Task: estimate the PBE result for ZnLu$_{2}$S$_{4}$ (No. 227).
Answer: Poisson's ratio (Hill average) 0.301, longitudinal speed of sound in a polycrystal 4.462 km/s, transverse speed of sound in a polycrystal 2.379 km/s and elastic Debye temperature 279.3 K

Q: What does PET-OMAD-S (machine-learned potential) give for Nb$_{3}$Ru$_{2}$N$_{5}$ (No. 166) (remark: without LO-TO splitting)?
A: The highest zone-center phonon is 610 cm⁻¹.